crystal  case  theory  Ru-B distance (additional bond between the two reactants) [Å]  Ru-B Mayer bond order (additional bond between the two reactants)  Ru-H distance (additional bond between the two reactants) [Å]  Ru-H Mayer bond order (additional bond between the two reactants)  total Hirshfeld charge on the first reactant's atoms [e]
reaction intermediate of RuCl4 + BH3 → RuHCl3 + BH2Cl (ligand exchange, gas phase)  singlet, with both the old and the new bonds  ωB97X-D3(BJ)  2.04  0.65  1.67  0.42  -0.09